Simulation summary

compound	case	theory	remark	thermochemical threshold energy at 0 K [eV]
dissociative ionization of gas-phase Si₂F₆ by electron impact to give SiF₃SiF₂⁺ + F + 2e⁻	parent molecule: hexafluorodisilane	r2SCAN-D4//ωB97X-D3(BJ)	not checked against measurements	15.04
gas-phase EI fragmentation Ru(OAc) + e⁻ → [OAc]⁺ (rearrangement ion) + Ru + 2e⁻	-	r2SCAN-D4//ωB97X-D3(BJ)	not checked against measurements; an atom's spin-orbit lowering may be too small	11.35
gas-phase electron-impact dissociative ionization SiF(NH₂) + e⁻ → NH₂⁺ + SiF + 2e⁻	-	ωB97M-V//ωB97X-D3(BJ)	not checked against measurements	15.80
dipolar dissociation (DD) channel e⁻ + SiF₃(NH₃) → F⁻ + [SiF₂(NH₃)]⁺ + e⁻ (gas phase)	-	PBE0-D3(BJ)//ωB97X-D3(BJ)	not checked against measurements	8.93
gas-phase dissociative ionization e⁻ + BH(NEt2) → B(NEt2) + H⁺ + 2 e⁻	-	B2GP-PLYP-D3(BJ)//ωB97X-D3(BJ)	not checked against measurements	16.57
dipolar dissociation (DD) channel e⁻ + SbH₃ → H⁻ + [SbH₂]⁺ + e⁻ (gas phase)	-	r2SCAN-D4//ωB97X-D3(BJ)	not checked against measurements	10.92
gas-phase ion-pair formation e⁻ + mmp → CH3OCH2C(O)CH3⁺ + CH3⁻ + e⁻	parent molecule: 1-methoxy-2-methyl-2-propoxyl radical	PBE0-D3(BJ)//ωB97X-D3(BJ)	not checked against measurements	9.15
the gas-phase dissociative ionization e⁻ + InMe3(OH2) → InMe2(OH2)⁺ + CH3 + 2 e⁻	-	r2SCAN-D4//ωB97X-D3(BJ)	not checked against measurements	7.74
gas-phase dissociative ionization e⁻ + SiMe(SiH3) → Si(SiH3) + CH3⁺ + 2 e⁻	-	B2GP-PLYP-D3(BJ)//ωB97X-D3(BJ)	not checked against measurements	12.74
gas-phase dissociative ionization e⁻ + Zn(OH)(acac) → Zn(OH) + acac⁺ (rearranged) + 2 e⁻	acac: acetylacetonato	PBE0-D3(BJ)//ωB97X-D3(BJ)	not checked against measurements	12.36
the gas-phase dissociative electron attachment e⁻ + V(NH2) → V + NH2⁻	-	PBE0-D3(BJ)//ωB97X-D3(BJ)	not checked against measurements; a ground state's spin is unsure	3.25
the gas-phase dissociative electron attachment e⁻ + TeOF4 → TeF4⁻ + O	-	ωB97M-V//ωB97X-D3(BJ)	not checked against measurements; unsure, as CCSD(T) disagrees	-0.44
gas-phase O⁺ formation via e⁻ + ZrO → Zr + O⁺ + 2e⁻	-	B2GP-PLYP-D3(BJ)//ωB97X-D3(BJ)	not checked against measurements; a ground state's spin is unsure; an atom's spin-orbit lowering may be too small	21.49
the gas-phase dissociative ionization e⁻ + SiBr(NMe2)2 → Si(NMe2)2⁺ + Br + 2 e⁻	-	PBE0-D3(BJ)//ωB97X-D3(BJ)	not checked against measurements	9.75
gas-phase dissociative ionization e⁻ + GeCl2(NMe2)2 → GeCl2(NMe2) + NMe2⁺ + 2 e⁻	-	ωB97M-V//ωB97X-D3(BJ)	not checked against measurements; a ground state's spin is unsure; the ion is taken intact, though it has a lower isomer	11.82
CO₂⁻ + H dissociation channel of electron attachment to an isolated HOCO molecule	parent molecule: hydroxyformyl radical	CCSD(T)//ωB97X-D3(BJ)	not checked against measurements	0.50